DFT results

Task: estimate the DFT (PBEsol) result for the (110) surface of MnNi2Al (Fm-3m) (6.1 Å film).
Answer: magnetization M 1.0 μB/atom

Q: What does DFT (PBE) give for monoclinic La1 O8 Ta2 Y1 (P2)?
A: The CBM effective mass is 1.79 m₀.

Task: estimate the PBE+D3(BJ) result for an ultrathin sheet of orthorhombic Cl1 Ga1 Te1 (Pnnm) (2 layers).
Answer: calculated E_gap 2.2 eV

Task: estimate the DFT (PBEsol) result for V_B (q = 0) in orthorhombic B1 C7 Cs1 (Amm2) (36-atom cell, from the pure elements) (remark: doubtful).
Answer: E_form 6.8 eV